Ag2VO2(AsO4) [P-1], As on V's site
functional: HSE
(0/+1) CTL above the VBM: 0.37 eV
(0/+1) CTL below the CBM: 2.54 eV

triclinic NiV3O8 [P1, No. 1]
functional: r²SCAN+U
average volume per atom: 11 Å^3/atom

alpha-NdB3O6, carbon substituting for oxygen, crystallographic site 8f, atomic coordinates (0.1, 0.31, 0.99)
functional: r²SCAN with HSE06 band edges
remark: further charges may be stable
spectral width of the emission at room temperature (h⁺ capture, initial q = -2): 0.83 eV

triclinic C16H12N2O8 [P-1, No. 2], fluorine substituting for oxygen, Wyckoff position 2i (0.31, 0.17, 0.72), chemical potentials set by the decomposition products
functional: r²SCAN+rVV10 with HSE06 band edges
E_form at the VBM (q = +1): 0.25 eV
E_form at the VBM (q = 0): 1.10 eV
E_form at the VBM (q = -1): 3.92 eV

Ho3Al2 [P42/mnm], (001) surface, ending in Al over Ho
functional: r²SCAN
vacuum work function: 3.3 eV

orthorhombic Pr6N3S4Br (101) [Pnma, No. 62], outermost layer Pr, subsurface Pr2NS2Br
functional: r²SCAN
remark: 4f levels left out
calculated surface gap: 0.00 eV

SrCo0.5Mo0.5O3 [Pm-3m, No. 221], substitutionally disordered alloy
functional: r²SCAN+U
average volume per atom: 12 Å^3/atom

Sr3Al2P4 [C2/c], P vacancy, site 8f at 0.16 0.08 0.58
functional: r²SCAN with HSE06 band edges
unpaired-electron count n_unp at a net charge of +3: 0.00
unpaired-electron count n_unp at a net charge of +2: 1
unpaired-electron count n_unp at a net charge of +1: 0.00
unpaired-electron count n_unp at a net charge of 0: 1
unpaired-electron count n_unp at a net charge of -1: 0.00

CuPt-ordered GaAs0.5P0.5 [R3m, No. 160], hydrogen interstitial
functional: DD-RSH-CAM
(−1/+1) CTL above the VBM: 1.05 eV
(−1/+1) CTL below the CBM: 0.87 eV

hexagonal CaCuAs (10-12) [P63/mmc, No. 194], outermost layer CuAs, subsurface 2 Ca
functional: r²SCAN
surface energy: 0.9 J m⁻²

anatase TiO2, complex formed by magnesium substituting for titanium and magnesium substituting for titanium
functional: HSE
remark: the host may rearrange around Mg_Ti–Mg_Ti(-1)
magnetic moment (q = -1): 1 μ_B

BiCrS2 [P21/m]
functional: r²SCAN+rVV10
enthalpy of formation: -0.8 eV per atom

orthorhombic LiVO2(TeO3) [P212121, No. 19], cobalt substituting for lithium
functional: r²SCAN with HSE06 band edges
remark: further charges may be stable
unpaired-electron count n_unp at a net charge of +1: 3

L12 Fe3Ga [Pm-3m], (111) surface, ending in Fe3Ga over Fe3Ga
functional: r²SCAN
surface energy: 2.0 J m⁻²

orthorhombic AgBi2InS5 [Cmc21, No. 36], bismuth-on-silver antisite
functional: r²SCAN with HSE06 band edges
(−2/+2) CTL above the VBM: 1.47 eV
(−2/+2) CTL below the CBM: 0.39 eV
(−4/−2) CTL above the VBM: 1.63 eV
(−4/−2) CTL below the CBM: 0.24 eV

YB2C [Pbam], neutral Y vacancy, Y-rich
functional: r²SCAN
formation energy without structural relaxation: 4.40 eV